Pd3CuSn4 in P-3m1 by PBE -> volume 20.3 Å³ per atom